Calculated properties

Calculations on a neutral Li vacancy in LiTa3O8 (P21/c) (Li-rich) with r2SCAN meta-GGA yield an unrelaxed defect formation energy of 6.40 eV and a net moment change of 1 μB.
Calculations on a ZrSe3(10-1) slab (P21/m) (Se-terminated, with 2 Se beneath, from the bulk band edges) with HSE06 hybrid DFT yield an electron affinity of 4.49 eV.
With r2SCAN meta-GGA, we obtain for an IrInBa2O6(20-1) slab (C2/m) (In-terminated, with Ba beneath, from the bulk band edges) an ionisation energy of 3.87 eV.
With r2SCAN meta-GGA, we obtain for an InZnMg2(001) slab (P4/mmm) (In-terminated, with Mg beneath) an E_vac − EF of 4.22 eV.
With r2SCAN with HSE06 band edges, we obtain for a S_F center in tilasite (CaMgAsO4F) (defect formation energy minimized over growth conditions) (remark: further charges may be stable) a defect formation energy at mid-gap of 4.17 eV.
With HSE06 hybrid DFT, we obtain for Cr on Zr's site in HfZrO4 (Cmmm) a trap level Et − Ev (+/2+) of 0.18 eV, a trap depth Ec − Et (+/2+) of 5.13 eV, a trap level Et − Ev (0/+) of 0.66 eV, a trap depth Ec − Et (0/+) of 4.65 eV, a trap level Et − Ev (-/0) of 1.20 eV and a trap depth Ec − Et (-/0) of 4.11 eV.
Calculations on the (100) surface of gersdorffite (NiAsS) (P213) (AsS-terminated, with 2 Ni beneath) with r2SCAN meta-GGA yield a tensile surface stress τ averaged over in-plane directions of 2.6 N/m.
With r2SCAN meta-GGA, we obtain for a huntite-type YGa3B4O12(11-23) slab (R32) (O-terminated, with 2 O and B beneath and, on the other side, O-terminated, with 2 O beneath) a γ_avg of 1.11 J/m^2, an occupied surface-state energy referenced to the valence band top of 0.92 eV, an E_CBM − ESS (lowest unoccupied surface state) of 1.75 eV and an average isotropic surface stress (positive = tensile) of 1.8 N/m.
Calculations on an antiperovskite BiCa3N(210) slab (Pm-3m) (terminated by a half-occupied layer of CaBi, with Ca2N beneath, from the bulk band edges) with HSE06 hybrid DFT yield an ionisation energy of 3.26 eV.
With r2SCAN+rVV10 with HSE06 band edges, we obtain for a V_La center in AgLaSrSe2S (Cmcm) (remark: further charges may be stable) a number of singly occupied orbitals in the +1 charge state of 0.00, a number of singly occupied orbitals in the 0 charge state of 1, a number of singly occupied orbitals in the -2 charge state of 1 and a number of singly occupied orbitals in the -3 charge state of 0.00.
Calculations on a Zn_Mg center in ZnMg4O5 (C2/m) (4i, frac. coords. 0.4 0 0.6, growth conditions minimizing the defect's E_form) with r2SCAN with HSE06 band edges yield an E_f(q = 0, EF = E_VBM) of 0.29 eV.
Calculations on S on C's site next to Ti on Si's site in 4H-SiC (P63mc) with HSE06 hybrid DFT (remark: shallow levels aren't counted) yield a highest charge state in which the defect is stable of 2 e and a q_min (most negative stable charge) of 0 e.